Simulation summary

| formula | space group | case | functional | remark | result |
|---|---|---|---|---|---|
| Sn5Te7 | P-3m1 | - | r²SCAN | doubtful: it includes the strain energy of another functional's geometry | formation energy from the elements -0.23 eV atom⁻¹ |
| Hf3Zr3PtSb2 | P-62m | +1% biaxial strain in the (11-20) plane, other dimensions held | GGA-PBEsol | - | calculated bandgap 0.00 eV |
| SnSi3O8 | C2 | +1.5% biaxial strain in the (001) plane | GGA-PBEsol | doubtful | lattice parameter b 7.289 angstrom |
| Mo2CoNi2Si4 | P3m1 | - | vdW-DF-cx | - | mean atomic volume 13.9 Å³ per atom |
| RhTeBr | P3m1 | - | rev-vdW-DF2 | - | reciprocal of the direction-averaged inverse hole effective mass 1.020 m_0; isotropic shear modulus μ (Hill approximation) 16.10 GPa; E_Hill 41.52 GPa; elastic stiffness coefficient c11 94.14 GPa; elastic stiffness coefficient c12 33.80 GPa |
| oxygen | P42/mnm | - | r2SCAN+D4 | - | maximum atom-resolved spin moment 0.830 μB; median ħω of optical transitions 15.14 eV |
| RaAs2O6 | P-31m | +2.4% uniaxial strain along [1-100], other dimensions held | HSE06+BSE | - | Eb (lowest direct exciton) 0.710 eV; n_BSE(589 nm) 1.953 |
| Si2CAs4 | Aea2 | - | HSE | - | formation energy from the elements 0.49 eV atom⁻¹ |
| YScSe2O6F2 | Pm | +0.8% biaxial strain in the (010) plane | r²SCAN | - | E(ε) − E(0) 0.724 meV per atom; mean biaxial stress (tension positive) 1.321 GPa |
| Cu2Ge2SSe3 | I4/mmm | at 4 GPa | r²SCAN | - | a-axis length 5.245 angstrom; unit-cell parameter c 10.21 angstrom; density 6.402 g/cc; mean nearest-neighbour distance 2.523 angstrom; avg. NN distance at the Cu site (6 neighbors) 2.599 angstrom |
| MoRuCoAl | Pmmm | - | GGA-PBEsol | - | density of states N(E) averaged over approximately EF ± 0.2 eV 0.622 states/eV per atom; Fermi velocity averaged over the Fermi surface 3.838 10⁵ m/s; spin polarization near the Fermi level 41.01 %; isotropic shear modulus μ (Hill approximation) 87.23 GPa; E_Hill 233.2 GPa; maximum atom-resolved spin moment 1.191 μB |
| pyrochlore bismuth iridate | - | - | TPSS | - | density of states N(E) averaged over approximately EF ± 0.4 eV 0.348 states/eV per atom |
| TaIr3O8 | R-3 | - | r2SCAN+SOC | - | calculated bandgap 0.00 eV |
| CuSn2Bi | P21/m | - | GGA-PBEsol | - | formation energy from the elements 0.06 eV atom⁻¹ |
| InSe | - | sheet, +0.8% uniaxial strain along a shortest lattice vector | GGA-PBEsol | - | E(ε) − E(0) 0.276 meV per atom; in-plane uniaxial stress (+ tensile, − compressive) 0.388 N/m |
| Mn3C4 | Immm | - | MACE-MPA-0 (machine-learned potential) | - | formation energy from the elements 0.54 eV atom⁻¹ |
| Sr2ZrPbO6 | R3 | - | GW (G₀W₀@r2SCAN) | - | calculated bandgap 3.84 eV |
| C2H6Mg | P21/c | - | HSE06+D3(BJ) | - | mean atomic volume 8.2 Å³ per atom |
| Pb5ZnSeTe5 | P3m1 | - | PET-OMAD-S (machine-learned potential) | - | formation energy from the elements -0.34 eV atom⁻¹ |
| In4GaP3As2 | Imm2 | - | GGA-PBEsol | doubtful: the gap is so narrow that the bands may be crossed or inverted | calculated direct band gap 0.148 eV |
| HfNbCoGe2 | C2/m | +2% biaxial strain in the (001) plane, other dimensions held | r²SCAN | - | mean nearest-neighbour distance 2.474 angstrom; shortest Ge–neighbor distance in the first coordination shell 2.308 angstrom; longest Ge bond length in the first coordination shell 2.927 angstrom |
| Ga3B4N6As | R3m | - | PET-MAD-S 1.6 (machine-learned potential) | - | formation energy from the elements -0.44 eV atom⁻¹ |
| LiFeHfSnO6 | R3 | - | HSEsol | not the ground state | calculated bandgap 3.44 eV |
| TaNb9 | P4/mmm | +1% biaxial strain in the (001) plane | r²SCAN | - | mean atomic volume 18.1 Å³ per atom |